{"compound": "TaHf5CN5", "space_group": "P3m1", "system": "neutral nitrogen vacancy (site 3 of 5), pure-element reservoirs, 36-atom supercell", "method": "SevenNet-l3i5 (machine-learned potential)", "formation energy [eV]": 3.47}